crystal  symmetry  system  method  remark  result
hcp Ca  -  -  RPBE  not checked against measurements  product ρλ of resistivity and mean free path (constant mean free path, along a) 21.1 ×10⁻¹⁶ Ω m²; product ρλ of resistivity and mean free path (constant mean free path, along c) 14.8 ×10⁻¹⁶ Ω m²; product ρλ of resistivity and mean free path (constant mean free path, averaged over directions) 18.4 ×10⁻¹⁶ Ω m²
NbSi2 (niobium silicide)  P6_222  V_Nb-V_Si divacancy  PBEsol  the same calculation in r2SCAN missed its lab check on diffusion in compounds  effective formation energy (stoichiometric crystal at 300 °C) 4.81 eV
gaseous Ru(allyl)Br(CO)2  -  name: (allyl)bromodicarbonylruthenium  ωB97X-D3(BJ)  -  Hirshfeld charge on the Ru atom 0.37 e; Hirshfeld charge on the allyl ligand -0.02 e; Hirshfeld charge on the Br atom -0.34 e; least positive Hirshfeld charge on one carbonyl ligand -0.02 e; most positive Hirshfeld charge on one carbonyl ligand 0.01 e
hcp Ru  P63/mmc  Y on Ru's site  r²SCAN  the same calculation in PBEsol missed its lab check  relaxation volume 9.9 Å³; slope of the formation energy with tensile biaxial strain in the (001) plane -234 meV/%; slope of the formation energy with tensile strain under uniaxial stress along [100] -86 meV/%
the gas-phase dissociation c-C3F6 → C3F5 (SMILES F[C]1C(F)(F)C1(F)F) + F  -  parent molecule: hexafluorocyclopropane  ωB97M-V//ωB97X-D3(BJ)  not checked against measurements  bond dissociation energy at 0 K 5.01 eV
dissociation of adsorbed CH3N(CH)CH2 into adsorbed CH3N(CH)CH and H on Ir(111)  -  -  RPBE//rev-vdW-DF2  -  activation barrier from the adsorbed reactant 0.34 eV
gas-phase reaction Sc(MeCp)3 → Sc(MeCp)2 + MeCp  -  -  CCSD(T)//PBE0-D3(BJ)  not checked against measurements  reaction enthalpy at 298 K 312.4 kJ/mol
aqueous cleavage of the Si-O bond of Si(OSi(OH)3)F2-OSi(OH)3 (a cluster model of SiO2) by OH⁻  -  3 further explicit waters, etchant at 1 mol/L, associative path  LC-ωPBE-D3(BJ)/SMD//B3LYP-D4  this method missed its lab check  Gibbs energy of the reactant complex relative to the separated reactants (25 °C) -43.6 kJ/mol; Gibbs energy of the first transition state relative to the separated reactants (Si-O forms and H transfer, 25 °C) -26.3 kJ/mol; Gibbs energy of the intermediate relative to the separated reactants (adduct, 25 °C) -60.9 kJ/mol; Gibbs energy of the second transition state relative to the separated reactants (Si-O breaks, 25 °C) -7.5 kJ/mol; Gibbs energy of the product complex relative to the separated reactants (25 °C) -37.4 kJ/mol
t-ZrO2 (112) slab in vacuum (P42/nmc, 8 cation layers)  -  indexed on a 3.6 × 3.6 × 5.2 Å cell, with 3 × (O replaced by 2 F) on each face per 37 Å² cell  r²SCAN+rVV10  the same calculation in HSE06 missed its lab check; it may have no barrier to the lower form; only metastable; the k-mesh can miss a band edge  ionisation energy (from the bulk band edge, mean of both faces) 9.84 eV
gaseous GeF⁻  -  triplet, anion of: fluorogermylidyne radical  PBE0-D3(BJ)//ωB97X-D3(BJ)  the singlet is spin-contaminated, so the true gap is probably about twice this  electronic energy of the singlet relative to the triplet 0.23 eV
MoP (molybdenum phosphide)  P-6m2  free-standing (0001) nanofilm (thickness 1.75 nm), 11 atomic layers, both faces P-terminated, 300 K, current along [11-20]  r²SCAN  not checked against measurements  ballistic conductance per width 11.2 G₀/nm; ballistic conductance per cross-sectional area 0.496 ×10¹⁵ S/m²; ratio to the bulk's ballistic conductance per area 0.827; ratio to the bulk's conductivity (at the same constant relaxation time) 0.524
BCl3 adsorbed on β-Si3N4(0001) with 6.0 OH and 6.0 NH per nm²  -  coverage 0.67 per nm², intact  r²SCAN+rVV10  not checked against measurements; the surface is metastable, as it has a lower form; a bond of the surface opens  adsorption energy (negative if bound) -1.13 eV